DFT results

compound; method; work of separation [J m⁻²]; closest atomic contact across the interface [angstrom]; CPD [eV]
rhombohedral PdCoO2(01-15)/hexagonal MoN(10-11) stack, lattice match 3; r2SCAN+rVV10; 3.64; 1.98; 1.95